At the WC level, Sn2SiGeO8 (space group Pmmm) shows an electron effective mass m* of 0.22 m_0. According to vdW-DF-C09, the (110) surface of MgZnO2 (space group P4/mmm) (10.7 Å film) has a γ_surf of 1.2 J m⁻².